monoclinic Na3BS3 in C2/c ([001], [010] shear strain component = +1.5%) was studied in GGA-PBEsol, where its frequency of the lowest Γ-point optical mode (negative values denote imaginary frequencies) equals 33.01 cm^-1, its orientationally averaged electronic relative permittivity εr,∞ equals 3.810 and its directionally averaged long-wavelength refractive index equals 1.952.
rhombohedral BAlAsSb in R3m was studied in PET-OMAD-S (machine-learned potential), where its frequency of the lowest Γ-point optical mode (negative values denote imaginary frequencies) equals 64.04 cm^-1.
trigonal Ga2BiLaO6 in P-3m1 was studied in GGA-PBE, where its frequency of the lowest Γ-point optical mode (negative values denote imaginary frequencies) equals 59.38 cm^-1.
tetragonal TaYO4 in P-4m2 (constrained to the InTaO4 lattice) was studied in GGA-PBEsol, where its frequency of the lowest Γ-point optical mode (negative values denote imaginary frequencies) equals -144.5 cm^-1.
Within MACE-MPA-0+D3(BJ) (machine-learned potential), monoclinic Al3Ga3As5Sb in Cm is found to have a frequency of the lowest Γ-point optical mode (negative values denote imaginary frequencies) of 53.07 cm^-1.
hexagonal HfCdRb2Se4 in P-6m2 was studied in PET-OMAD-S (machine-learned potential), where its frequency of the lowest Γ-point optical mode (negative values denote imaginary frequencies) equals 22.20 cm^-1.
Within optB88-vdW, t-ZrO2 (at 7.5 GPa) is found to have a frequency of the lowest Γ-point optical mode (negative values denote imaginary frequencies) of 146.6 cm^-1.
Within PET-OMAD-S (machine-learned potential), trigonal Ga3PNSb in P3m1 is found to have a frequency of the lowest Γ-point optical mode (negative values denote imaginary frequencies) of 49.12 cm^-1.
Within CHGNet 0.3.0 (machine-learned potential), monoclinic Ge2STe in Pm is found to have a frequency of the lowest Γ-point optical mode (negative values denote imaginary frequencies) of -86.08 cm^-1.
Within GGA-PBE, cubic antiperovskite SnCa3O (uniaxial ε_[001] = +2.25%, ε⊥ = 0) is found to have a frequency of the lowest Γ-point optical mode (negative values denote imaginary frequencies) of 93.40 cm^-1.
tetragonal Al2PAs in P-4m2 was studied in GGA-PBEsol, where its frequency of the lowest Γ-point optical mode (negative values denote imaginary frequencies) equals 113.3 cm^-1.
lonsdaleite (C) in P6_3/mmc was studied in PET-OMat-S (machine-learned potential), where its frequency of the lowest Γ-point optical mode (negative values denote imaginary frequencies) equals 531.6 cm^-1.
L10 FeNi in P4/mmm ([001] axis strained uniaxially by +1.6%) was studied in EAM (force field), where its frequency of the lowest Γ-point optical mode (negative values denote imaginary frequencies) equals 192.2 cm^-1.
Nb4BPO2 in P-3m1 was studied in SevenNet-l3i5 (machine-learned potential), where its frequency of the lowest Γ-point optical mode (negative values denote imaginary frequencies) equals 54.48 cm^-1.
rhombohedral AlGaSb2 in R3m (+2% (0001) biaxial strain) was studied in PET-MAD-S 1.6 (machine-learned potential), where its frequency of the lowest Γ-point optical mode (negative values denote imaginary frequencies) equals 46.67 cm^-1.
AgAl in Pmmn (-1.2% biaxial strain in the (010) plane) was studied in GGA-PBE, where its frequency of the lowest Γ-point optical mode (negative values denote imaginary frequencies) equals 90.22 cm^-1.